First-principles data

At the r2SCAN level, nitrogen substituting for oxygen in amorphous InGaZnO4 (oxygen site, original nearest neighbors: Ga 1.89 Å, Zn 2.02 Å, In 2.18 Å) (remark: a learned potential made the glass; not checked against measurements, and a related check on crystals missed; a single hole may be bound too weakly; one site in one model) shows a (0/+) CTL below the CBM of 1.25 eV, a (−/0) CTL below the CBM of 0.58 eV, a (0/+) CTL above the VBM of 0.11 eV and a (−/0) CTL above the VBM of 0.78 eV.

According to HSE06 on r²SCAN geometries, an In atom (bonded to 6 O; 3.85 Å from the defect) at interstitial H (charge -1; as a hydroxyl; nearest metals In at 2.6 Å, In at 2.6 Å, In at 3.2 Å, Ga at 3.2 Å and In at 3.3 Å) in amorphous ternary oxide containing indium and gallium in a mole ratio of 3 to 1 (remark: such values missed their lab check, which had only other elements; a learned potential made the glass; it may ionize in a larger cell; metals trap two of the electrons, and in HSE06 such forms are almost never as stable as charge +1) has a ¹¹⁵In quadrupole coupling C_Q (eQV_zz/h) of -122 MHz.

At the ωB97M-V/SMD//B3LYP-D4 level, the In-N bond-breaking step in wet etching of InN (modeled by the In(OH)F(H2O)-NHIn(OH)2(H2O) cluster) by liquid water (hydrolysis in pure water, 3 additional explicit water molecules) (remark: this method missed its lab check; includes the metal's uptake of water; the metal may hold too few waters; forms with a further bridge, which can be much lower, were left out) shows an electronic energy ΔE of the prereaction complex referenced to the free reactants of -102.5 kJ/mol, a relative electronic energy of the In–N cleavage transition state (separated reactants as zero) of -34.9 kJ/mol and an electronic energy of the post-reaction complex with respect to the separated reactants of -116.1 kJ/mol.

According to B2GP-PLYP-D3(BJ)//ωB97X-D3(BJ), the gas-phase dissociative electron attachment e⁻ + IrCp(py) → Ir(py) + Cp⁻ (py: pyridine) (remark: not checked against measurements; spin-contaminated) has a thermochemical threshold at 0 K of 3.60 eV.

At the r²SCAN+rVV10//rev-vdW-DF2 level, the step in which adsorbed CH2C(CH)O and adsorbed O react to give adsorbed CH2C(C)O and adsorbed OH on Ru(0001) (remark: the same calculation in rev-vdW-DF2 missed its lab check) shows an activation energy relative to the separately adsorbed reactants of 1.64 eV.

At the r²SCAN on HSE06 geometries level, a native N interstitial in c-BN (charge 0, spin 1/2, about D2 symmetry, nucleus: B with 4 N at 1.44 to 1.60 Å, 1.44 Å from the atom with the most spin, mean of 4 alike) (remark: in a test radical the isotropic part was over 25% off the all-electron value) shows a ¹¹B isotropic HFCC of 12.1 MHz and an axial part b of the boron-11 hyperfine tensor (where A∥ = a + 2b) of 4.90 MHz.

At the r2SCAN level, the complex formed by Al at the Hf position and Si at the Hf position in monoclinic HfO2 (charge -1, C1 symmetry, local vibrational mode: the 2nd highest of 3) (remark: its lab check passed, but had no case like this) shows a harmonic vibrational frequency shift on substituting ³⁰Si for the defect's ²⁸Si of -8.3 cm^-1.

At the r²SCAN+rVV10 level, the reaction [C2F3O2]* + Hf(NMe2)4 → NMe2* + [C2F3O2]Hf(NMe2)3 (Hf(NMe2)4 = tetrakis(dimethylamido)hafnium) at a full inhibitor layer of CF3COOH (bound by CF3COOH + OH* → C2O2F3* + H2O; 3.4 per nm²), less one molecule per cell, on amorphous SiO2 with 4.1 OH per nm² (1.45 nm² cell) (remark: not checked against measurements; a higher saddle may lie on the way; an unconfirmed saddle; one patch of a glass that a learned potential made; the slab has a lower form) shows a transition-state energy relative to the separated reactants of -0.64 eV and a barrier height measured from the adsorbed state of 0.06 eV.

According to binary-encounter-Bethe (BEB) theory on Hartree-Fock orbitals with an ωB97M-V threshold, gaseous HfCp(OMe) (name: (cyclopentadienyl)(methoxo)hafnium) (remark: not checked against measurements; Hartree-Fock's electronic state may differ from DFT's; spin-contaminated) has a Maxwell-averaged electron ionisation rate coefficient ⟨σv⟩ at T_e = 2 eV of 2.4e-15 m³/s, a Maxwell-averaged electron ionisation rate coefficient ⟨σv⟩ at T_e = 3 eV of 1.1e-14 m³/s, a Maxwell-averaged electron ionisation rate coefficient ⟨σv⟩ at T_e = 5 eV of 4.4e-14 m³/s and a Maxwell-averaged electron ionisation rate coefficient ⟨σv⟩ at T_e = 10 eV of 1.7e-13 m³/s.

According to RPBE, a single Rh adatom on W(110) (remark: the same calculation in r2SCAN+rVV10 missed its lab check on barriers) has an adatom migration barrier for hopping in the most favorable direction of 0.691 eV.

According to HSE06 on r²SCAN geometries, the extrinsic stacking fault (ESF) on (111) in CdTe [F-43m] (repeat distance 49 Å) (remark: a shift away from the gap comes only from the repetition) has a calculated decrease in band gap of -0.005 eV, a ΔE_v relative to the perfect crystal of 0.002 eV and a ΔE_c relative to the perfect crystal (positive = higher in energy) of 0.007 eV.

At the LDA level, P21/c ZrO2 with 6.25% of the cations replaced by La and 3.12% by Mo (relaxed lattice parameters and positions (zero stress), one Zr29La2MoO64 SQS, no configurational averaging) (remark: not checked against measurements) shows a calculated VBM–CBM gap (counting any defect levels) of 1.9 eV.